Computed values

We ran PBE+D3(BJ) on As substituting for S (site 5 of 5) in Sn3S5Se in P3m1 (1 in 20) and found that its calculated widest gap near the Fermi level is 0.507 eV and its calculated gap between filled and empty levels is 0.000 eV.
When a two-dimensional (2D) nanosheet of molybdenum disulfide (under +1.5% of biaxial strain in its plane) is calculated with DFT-LDA, the calculated widest gap near the Fermi level is 1.581 eV and the calculated gap between filled and empty levels is 1.581 eV.
When a neutral In antisite on the Y site (In_Y) in ordered YSc1.5In0.5N3 in C2/m, No. 12 (24-atom cell) is calculated with PBE0, the calculated widest gap near the Fermi level is 2.748 eV and the calculated gap between filled and empty levels is 2.748 eV.
We ran DFT-LDA on Al substituting for Si in Ge7Si in R3m (1 in 4) and found that its calculated widest gap near the Fermi level is 0.275 eV and its calculated gap between filled and empty levels is 0.000 eV.
When ordered Ge0.125Si0.875 in P-43m, No. 215 is calculated with mBJ, the calculated widest gap near the Fermi level is 1.116 eV and the calculated gap between filled and empty levels is 1.116 eV.
When the neutral In vacancy (V_In) in InAlCTe in R3m, No. 160 (28-atom cell) is calculated with HSE06@PBE, the calculated widest gap near the Fermi level is 1.148 eV, the calculated gap between filled and empty levels is 1.148 eV, the net spin moment of the cell is 3 μB and the largest spin moment on one atom is 0.234 μB.
We ran AM05 on a Si-for-Al substitution (Si_Al) in chalcopyrite copper aluminum ditelluride (1 in 8) and found that its calculated widest gap near the Fermi level is 0.354 eV and its calculated gap between filled and empty levels is 0.000 eV. Experimentally, undoped CuAlTe2 (I-42d) has a band gap of 2.06 eV (approximate).
When protactinium pentachloride in C2/c, No. 15 is calculated with r2SCAN+D3(BJ)-ATM, the calculated widest gap near the Fermi level is 2.486 eV and the calculated gap between filled and empty levels is 2.486 eV.
We ran DFT (PBE) on ordered K0.2Na0.8Cl in Immm, No. 71 and found that its calculated widest gap near the Fermi level is 5.067 eV and its calculated gap between filled and empty levels is 5.067 eV.
When ordered YGa0.5In0.5N2 in R-3m, No. 166 is calculated with PBE0@PBE, the calculated widest gap near the Fermi level is 3.356 eV and the calculated gap between filled and empty levels is 3.356 eV.
When a neutral N interstitial defect (N_i) in manganese sulfide in I-4m2, No. 119 (32-atom cell) is calculated with r2SCAN+rVV10, the calculated widest gap near the Fermi level is 0.394 eV and the calculated gap between filled and empty levels is 0.283 eV.
When Zn3SSe2 in P3m1, No. 156 is calculated with mBJ, the calculated widest gap near the Fermi level is 2.939 eV and the calculated gap between filled and empty levels is 2.939 eV.
When ordered Mg0.5Cd0.25Zn0.25O in Cm, No. 8 is calculated with r2SCAN meta-GGA, the calculated widest gap near the Fermi level is 1.965 eV and the calculated gap between filled and empty levels is 1.965 eV.
When galena (PbS) in Fm-3m is calculated with HSE06 hybrid DFT, the calculated widest gap near the Fermi level is 0.730 eV and the calculated gap between filled and empty levels is 0.730 eV. Measurements on it find a band gap of 0.41 eV (direct).
We ran DFT (PBEsol) on a Pb-for-Bi substitution (Pb_Bi) in a sheet of GeBi2Te4 (under +1% of biaxial strain in its plane, 1 in 8) (remark: doubtful: the moment doesn't fit the electron count, so bands are partly filled on this k-mesh) and found that its calculated widest gap near the Fermi level is 0.742 eV and its calculated gap between filled and empty levels is 0.000 eV.
When LiNbO3-type ZnTiO3 in R3c is calculated with HSE06 hybrid DFT, the calculated widest gap near the Fermi level is 4.478 eV and the calculated gap between filled and empty levels is 4.478 eV. Experimentally, ZnTiO3 (R-3) has a band gap of 3.1 eV.
When Ag substituting for Na in Na2Be2O3 in P21/c (1 in 8) is calculated with PBE0@PBE, the calculated widest gap near the Fermi level is 5.665 eV and the calculated gap between filled and empty levels is 5.665 eV.
We ran RPBE on a Sr-for-K substitution (Sr_K) in KCuTiN2 in P-4m2, No. 115 (25% Sr) and found that its calculated widest gap near the Fermi level is 1.012 eV and its calculated gap between filled and empty levels is 0.000 eV.
When the neutral S vacancy (V_S) in Pb3S2Se in Immm, No. 71 (30-atom cell) is calculated with HSE06 hybrid DFT, the calculated widest gap near the Fermi level is 0.638 eV and the calculated gap between filled and empty levels is 0.638 eV.
When Lu substituting for Hf in 1T-HfSe2 in P-3m1 (1 in 9) is calculated with DFT (PBE), the calculated widest gap near the Fermi level is 0.420 eV and the calculated gap between filled and empty levels is 0.000 eV. Experimentally, undoped HfSe2 (P-3m1) has a band gap of 1.1 eV.
When a neutral Li antisite on the Cu site (Li_Cu) in LiCuO in Cmme, No. 67 (24-atom cell) is calculated with LDA+U, the calculated widest gap near the Fermi level is 1.578 eV and the calculated gap between filled and empty levels is 1.578 eV.
We ran PBE0@PBE on a neutral Cd antisite on the Mg site (Cd_Mg) in ordered Mg0.25Cd0.5Zn0.25Te in P1, No. 1 (32-atom cell) and found that its calculated widest gap near the Fermi level is 2.381 eV and its calculated gap between filled and empty levels is 2.381 eV.
When rock salt rubidium fluoride in Fm-3m, No. 225 is calculated with r2SCAN0, the calculated widest gap near the Fermi level is 8.564 eV and the calculated gap between filled and empty levels is 8.564 eV. Measurements on it find a band gap of 10.3 eV (rock salt, mostly low-temperature values).
We ran HSE06 hybrid DFT on a neutral Ga vacancy (site 1 of 2) in YGa2N3 in P3m1 (24-atom cell) (remark: doubtful) and found that its calculated widest gap near the Fermi level is 1.259 eV.
When Ga3PAs2 in P3m1, No. 156 is calculated with DFT (PBEsol), the calculated widest gap near the Fermi level is 0.772 eV and the calculated gap between filled and empty levels is 0.772 eV.
When Sn3GeO8 in Pmm2 is calculated with PW91, the calculated widest gap near the Fermi level is 0.542 eV and the calculated gap between filled and empty levels is 0.542 eV.
When ordered Ga0.5Al0.5As0.5Sb0.5 in R3m, No. 160 (under +0.8% of biaxial strain in the (0001) plane (on the ordered crystal's own axes)) is calculated with PBE0, the calculated widest gap near the Fermi level is 1.664 eV and the calculated gap between filled and empty levels is 1.664 eV.
We ran vdW-DF on a neutral Mo antisite on the W site (Mo_W) in ordered W0.5Mo0.5S0.5Se1.5 in P3m1, No. 156 (24-atom cell) and found that its calculated widest gap near the Fermi level is 0.774 eV and its calculated gap between filled and empty levels is 0.774 eV.
We ran DFT-LDA on the neutral O vacancy (V_O) (next to 1 Al and 3 Ga) in ordered AlIn0.5Ga0.5O3 in P-3m1, No. 164 (30-atom cell) and found that its calculated widest gap near the Fermi level is 1.190 eV and its calculated gap between filled and empty levels is 1.190 eV.
We ran HSE06 hybrid DFT on Y4As3F3 in P2/m, No. 10 and found that its calculated widest gap near the Fermi level is 0.693 eV and its calculated gap between filled and empty levels is 0.693 eV.
We ran DFT (PBE) on a Sn-for-Sb substitution (Sn_Sb) in K2Sb2Al2O7 in P-3m1, No. 164 (1 in 4) and found that its calculated widest gap near the Fermi level is 2.371 eV and its calculated gap between filled and empty levels is 0.482 eV.
We ran HSE06@PBE on Na2Zn2O3 in P21/c, No. 14 and found that its calculated widest gap near the Fermi level is 2.807 eV and its calculated gap between filled and empty levels is 2.807 eV.